DFT results

With DFT-HSE06, we obtain for rhombohedral Ca2Pt3Rh in R-3m a minimum optical phonon frequency ω_min at the Γ point (imaginary modes negative) of 76.54 cm^-1.

With PET-OMat-S (machine-learned potential), we obtain for Zn5S3Te2 in C2 (+1.5% uniaxial strain along [010]) a minimum optical phonon frequency ω_min at the Γ point (imaginary modes negative) of 68.99 cm^-1.

With DFT-PBEsol, we obtain for EuMn2As2 in P-3m1 (remark: not the ground state) a minimum optical phonon frequency ω_min at the Γ point (imaginary modes negative) of 111.8 cm^-1.

Calculations on hexagonal BBr3 (boron tribromide) in P6_3/m with HSE06+D3 yield a minimum optical phonon frequency ω_min at the Γ point (imaginary modes negative) of 20.14 cm^-1.

With DFT-PBEsol, we obtain for trigonal CsGeSbBr6 in P312 a minimum optical phonon frequency ω_min at the Γ point (imaginary modes negative) of 13.96 cm^-1, a mean clamped-ion dielectric constant of 3.949, a directionally averaged long-wavelength refractive index of 1.987 and a birefringence Δn (ne − no) of -0.314.

With MACE-MPA-0 (machine-learned potential), we obtain for monoclinic Au2ZnSnSeTe3 in Cm a minimum optical phonon frequency ω_min at the Γ point (imaginary modes negative) of 11.32 cm^-1.

Calculations on rhombohedral BaIrGa2 in R-3m with DFT-PBEsol yield a minimum optical phonon frequency ω_min at the Γ point (imaginary modes negative) of 62.25 cm^-1, a phonon resistivity ρph perpendicular to c at T = 300 K of 26.26 uOhm cm, a c-axis electron-phonon resistivity at 300 K of 124.8 uOhm cm, a dimensionless electron–phonon coupling λel-ph of 0.801 and an electronic mean free path ℓ at 300 K of 3.379 nm.

Calculations on orthorhombic TaPd in Pmma with HISS yield a minimum optical phonon frequency ω_min at the Γ point (imaginary modes negative) of -39.36 cm^-1.

With DFT (LDA), we obtain for tetragonal CaCuO2 in P4/mmm a minimum optical phonon frequency ω_min at the Γ point (imaginary modes negative) of 135.6 cm^-1.

With PET-MAD-S 1.6 (machine-learned potential), we obtain for Li2GeSSe2 in Imm2 a minimum optical phonon frequency ω_min at the Γ point (imaginary modes negative) of 48.44 cm^-1.

With MACE-MPA-0 (machine-learned potential), we obtain for tetragonal BiAlO2S in P4mm a minimum optical phonon frequency ω_min at the Γ point (imaginary modes negative) of 122.9 cm^-1.

Calculations on monoclinic Ti6Al3C2N in Cm (-2.4% equibiaxial strain in (010)) with DFT-PBEsol yield a minimum optical phonon frequency ω_min at the Γ point (imaginary modes negative) of 180.2 cm^-1.

Calculations on orthorhombic ScW5 in Cmmm with DFT-PBEsol yield a minimum optical phonon frequency ω_min at the Γ point (imaginary modes negative) of 142.3 cm^-1, a dimensionless electron–phonon coupling λel-ph of 0.369 and an electronic mean free path ℓ at 300 K of 11.61 nm.

With SevenNet-0 (machine-learned potential), we obtain for triclinic Cu2InScSe3S in P1 (same cell size and shape as Cu2InAlSe3S) a minimum optical phonon frequency ω_min at the Γ point (imaginary modes negative) of 33.03 cm^-1.

With PET-MAD-S 1.6 (machine-learned potential), we obtain for KNaMg2Bi2 in P4mm a minimum optical phonon frequency ω_min at the Γ point (imaginary modes negative) of 60.83 cm^-1.

With DFT-PBEsol, we obtain for monoclinic Zr4CN2O in P2/m a minimum optical phonon frequency ω_min at the Γ point (imaginary modes negative) of 166.6 cm^-1, a dimensionless electron–phonon coupling λel-ph of 0.516 and an electronic mean free path ℓ at 300 K of 6.608 nm.

With DFT-PBEsol, we obtain for MgV2S6 in C2/m a minimum optical phonon frequency ω_min at the Γ point (imaginary modes negative) of 77.55 cm^-1.

Calculations on YScCuAg in P4mm with DFT-PBEsol yield a minimum optical phonon frequency ω_min at the Γ point (imaginary modes negative) of 98.87 cm^-1, a c-axis electron-phonon resistivity at 300 K of 41.66 uOhm cm, a dimensionless electron–phonon coupling λel-ph of 0.394 and an electronic mean free path ℓ at 300 K of 4.942 nm.

With DFT-PBEsol, we obtain for monoclinic Mg6IrRh2Cu3 in C2/m (under an applied pressure of 6 GPa) a minimum optical phonon frequency ω_min at the Γ point (imaginary modes negative) of 58.64 cm^-1.

With HSE06+D3(BJ), we obtain for triclinic SbP3O4F4 in P1 (same cell size and shape as SbAs3O4F4) a minimum optical phonon frequency ω_min at the Γ point (imaginary modes negative) of 38.69 cm^-1.

Calculations on Ag2CdI4 in I-42m (+2.4% biaxial strain in the (100) plane, other dimensions held) with DFT-PBEsol yield a minimum optical phonon frequency ω_min at the Γ point (imaginary modes negative) of 30.24 cm^-1, a mean clamped-ion dielectric constant of 4.865 and a directionally averaged long-wavelength refractive index of 2.206.

Calculations on SrSnTe2 in R-3m with PET-MAD-S 1.6 (machine-learned potential) yield a minimum optical phonon frequency ω_min at the Γ point (imaginary modes negative) of 54.46 cm^-1.

With DFT-PBEsol, we obtain for Nowotny–Juza lithium zinc arsenide a minimum optical phonon frequency ω_min at the Γ point (imaginary modes negative) of 183.2 cm^-1, a directionally averaged lattice thermal conductivity κL at 300 K of 6.541 W/m-K and a directionally averaged lattice thermal conductivity at 300 K without isotope scattering of 6.697 W/m-K.

Calculations on tetragonal KCl2 in I4/mmm (same cell size and shape as RbCl2) with PBEsol+D3(BJ) yield a minimum optical phonon frequency ω_min at the Γ point (imaginary modes negative) of 23.98 cm^-1.